First-principles data

| formula | space group | system | functional | remark | result |
|---|---|---|---|---|---|
| wurtzite AlN with Y on 25% of the cation sites | - | stress-free, one quasi-random Al36Y12N48 cell, lowest unconstrained path found for polarization reversal in 48 formula units | r2SCAN+rVV10 | not checked against measurements | ferroelectric switching energy barrier 58.4 meV per formula unit |
| gaseous SiPh⁻ | - | triplet, anion of: phenylsilicon | ωB97X-D3(BJ) | - | Hirshfeld charge on Si -0.49 e; Hirshfeld charge on the phenyl ligand -0.51 e; Hirshfeld spin population on the Si atom 1.61; Hirshfeld spin population on the phenyl ligand 0.39 |
| amorphous In-Ga-Zn oxide (In:Ga:Zn = 1:3:2) | - | Ga atom (bonded to 4 O; 3.96 Å from the defect) at an O vacancy holding one H (charge -1; as H on metal; the missing O was bonded to 1 In, 1 Ga and 1 Zn; nearest metals Zn at 1.8 Å, In at 2.3 Å, Ga at 2.8 Å, Zn at 3.2 Å and Ga at 3.5 Å) | LAK on r2SCAN geometries | such values missed their lab check; a learned potential made the glass; metals trap two of the electrons, and in HSE06 such forms are almost never as stable as charge +1; includes a lasting rearrangement of the glass | ⁷¹Ga QCC (C_Q) -28.4 MHz |
| zinc-blende GaAs | #216 | oxygen substituting for arsenic (O(As)) | r2SCAN with HSE06 band edges | a charge may not be stable; this method missed its lab check on levels | zero-phonon line (ZPL) for hole capture at q = 0 0.87 eV; Franck–Condon relaxation energy on hole trapping by the 0 charge state 0.37 eV; mean phonon energy Eph for capture of a hole by the 0 charge state 16 meV; lower-bound Huang-Rhys factor for capture of a hole by the defect with charge 0 23.4; classical activation energy for non-radiative capture of a hole by the defect with charge 0 0.17 eV; luminescence band width at 300 K for capture of a hole by the defect with charge 0 0.33 eV |
| bare Ru(0001) | - | reaction [C5H14NSi]* + Ti(NMe2)4 → NMe2* + [C5H14NSi]Ti(NMe2)3* (Ti(NMe2)4 = tetrakis(dimethylamido)titanium) at a full inhibitor layer of (dimethylamino)trimethylsilane (bound by SiMe3(NMe2) → SiC5H14N* + ½ H2; 1.9 per nm²), 1.57 nm² cell | optB88-vdW//r2SCAN+rVV10 | not checked against measurements | final-state energy with products adsorbed, relative to reactants at infinite separation -0.04 eV |
| alpha-Al2O3 | R-3c | Cr on Al's site, charge 0, spin 3/2, about C3 symmetry, nucleus: O with 3 Al at 1.85 to 1.99 Å and 1 Cr at 1.99 Å, 1.99 Å from the atom with the most spin, mean of 3 alike | r2SCAN on HSE06 geometries | in a test radical the isotropic part was over 25% off the all-electron value | ¹⁷O isotropic hyperfine coupling constant -0.15 MHz; ¹⁷O dipolar hyperfine coupling T (A∥ = a_iso + 2T) 0.99 MHz |
| amorphous 1:1:2 indium-gallium-zinc oxide | - | Zn atom (neighbours O at 1.87, 1.91 and 1.96 Å; nearest metal Ga at 3.02 Å; 2.51 Å from the defect) at an O vacancy holding one H (charge 0; as H on metal; the missing O was bonded to 2 Ga and 1 Zn; nearest metals Ga at 1.9 Å, Zn at 2.5 Å, Ga at 2.7 Å, Zn at 3.1 Å and Zn at 3.2 Å) | LAK on r2SCAN geometries | a learned potential made the glass; this form is never the stable one in HSE06 | s-projected atomic spin population (PAW sphere) 0.003 electrons; atomic p spin population (PAW sphere) 0.009 electrons; d spin density integrated over the atom's PAW sphere 0.010 electrons |
| Ni1 Si2 | #225 | 1/2[11̄0](111) slip, cut at d = 1.52 Å, in-plane biaxial strain ε∥ = −2% (tension positive) | LDA on r2SCAN geometries | not checked against measurements | unstable stacking-fault energy, relaxed only along the normal 1026 mJ/m² |
| interstitial Al in a-SiN:H with 20 at.% H | - | ensemble mean over amorphous models, lowest-energy site in each | HSE06 on r2SCAN geometries | not checked against measurements; the glass is a bond-switching model; an electronic state is unsure; charge or spin leaves the guest in some cells; the guest binds to a flaw of the glass in some cells | trap level Et − Ev (+1/0) 3.70 eV |
| low quartz (SiO₂) | - | silver interstitial defect (Agᵢ), total spin moment of 1 μB in the 0 charge state and 0 μB in the -1 charge state, with a metastable structure in the -1 charge state | HSE06 | one charge is never the lowest (negative U); such values missed their lab check | luminescence band width at 0 K for capture of a hole by the defect with charge -1 0.64 eV |
| Ge(100)-(2×1) with H-Ge-Ge-H surface dimers (one H per dimer atom) | - | reaction Ge-H* + SiMe3(NMe2) → Ge-NMe2* + SiHMe3 (SiMe3(NMe2) = (dimethylamino)trimethylsilane), lateral cell area: 1.28 nm² | optB88-vdW//r2SCAN+rVV10 | r2SCAN+rVV10 missed its lab check on barriers | Ea from the adsorbed state 1.50 eV; saddle-point energy relative to the isolated reactants 0.89 eV |
| (111) face of silicon with one hydrogen atom chemisorbed on each outermost atom | - | band of the rock of CH3 bonded to Si (the highest in wavenumber of 3 such; 3 modes per cell) at the reacting site after the step Si-H* + SiMe3(NMe2) → Si-SiMe3* + HNMe2, lateral cell size 1.2 nm² | PBEsol | not checked against measurements; the product may have lower forms; rough, from few k-points | IR intensity per cell summed over both in-plane directions 170 km/mol |
| Al(N(CH₃)₂)F₂ adsorbed at the Al/Ir-terminated (110) face of IrAl | - | - | detailed balance with unit sticking on r2SCAN+rVV10//rev-vdW-DF2 | the same calculation in rev-vdW-DF2 missed its lab check on binding energies | log10 of the desorption rate constant in s⁻¹ at 200 °C -11.5; log10 of the desorption rate constant in s⁻¹ at 300 °C -6.3; log10 of the desorption rate constant in s⁻¹ at 400 °C -2.7 |
| interstitial O near the interface of amorphous SiO2 on amorphous InGaZnO4 | - | 3.2 Å into the amorphous InGaZnO4 from interface 2, bonded to 2 In + 1 O at charge +1, bonded to 3 In + 1 Zn at charge -2, Fermi level at the VBM of amorphous InGaZnO4, against O2 molecules | HSE06 | one site in one model; includes a wider rearrangement of the stack; not checked against measurements | E_form(q = +1) -0.94 eV; E_form(q = 0) 0.58 eV |
| zinc-blende GeSi | #216 | scandium substituting for germanium (Sc(Ge)) | r2SCAN with HSE06 band edges | a further charge may be stable; this method missed its lab check | highest stable charge q 0.00 e; lowest stable defect charge state -1 e |
| Si2 Ti1 | #63 | oxygen interstitial defect (Oᵢ), energetically preferred site, O with 2 Si and 2 Ti neighbors, H₂O as the O source, H₂ released | r2SCAN | not checked against measurements | solution energy without ZPE correction 1.82 eV; ZPE-corrected solution energy 1.61 eV |